* TiSn₂O₄ (#135), Sn-site Tl, site fraction 1/8: MACE-MPA-0 (machine-learned potential) substitution energy E_sub 0.8 eV